Computed values

We ran r2SCAN+D3(BJ) on hexagonal CuCN (P6mm) (remark: doubtful: it relaxed to a cell whose proportions differ from the given one's by over 8%) and found that its softest optical mode frequency at q = 0 (negative if unstable) is 199.3 1/cm.

When trigonal AlGa₅P₄As₂ (P3m1) is calculated with WC, the harmonic mean of the directional hole effective masses is 0.187 m0.

When cubic Ba₃AsCl₃ (Pm3̄m) is calculated with DFT-PBEsol, the calculated energy gap is 0.8 eV.

We ran r2SCAN-L on monoclinic Ge₃S₂BrCl (Cm) and found that its calculated Eg (direct) is 0.942 eV.

We ran DFT-r2SCAN on orthorhombic BeMg₂STe₂ (Imm2) and found that its volumetric mass density is 3.651 g/cc, its mean nearest-neighbour distance is 2.506 Å, its a-axis length is 4.104 Å, its length of lattice vector b is 4.203 Å, its lattice parameter c is 18.19 Å and its mean distance d_avg of the 4 nearest atoms from the Be site is 2.395 Å.

We ran DFT-HSE06 on orthorhombic MoWVSi₆ (Fmm2) and found that its electronic DOS in a window of about ±0.2 eV centered on the Fermi energy is 0.271 states/eV per atom.

When Cd4S3Se (Pmm2) is calculated with DFT-PBEsol, the cell volume per atom is 26 Å³/atom.

When K2CdSnS4 (C2) is calculated with TASK, the me* is 0.70 m0.

When SrGeSe2 (Cm) is calculated with DFT-r2SCAN, the cell volume per atom is 29 Å³/atom.

We ran DFT-PBEsol on tetragonal TaTiBa₂O₆ (P4/mmm) and found that its room-temperature resistivity is 16 uOhm cm.

We ran DFT-PBEsol on hexagonal ZrHfSbN (P6̄m2) and found that its electronic DOS in a window of about ±0.2 eV centered on the Fermi energy is 0.460 states/eV per atom, its shear modulus (VRH average) is 65.00 GPa, its E_Hill is 171.9 GPa, its stiffness matrix element C11 is 203.6 GPa, its stiffness matrix element C12 is 128.5 GPa and its stiffness matrix element C13 is 133.3 GPa.

When cubic ZnNiPtHf (F4̄3m) ((111) biaxial strain, ε = +1%) is calculated with DFT-r2SCAN, the a-axis length is 6.243 Å, the volumetric mass density is 13.59 g/cc, the mean nearest-neighbour distance is 2.652 Å, the smallest first-neighbour distance of nickel is 2.627 Å, the longest Ni bond length in the first coordination shell is 2.729 Å and the lattice strain Δd/d0 of the (111) planes is -0.980 %.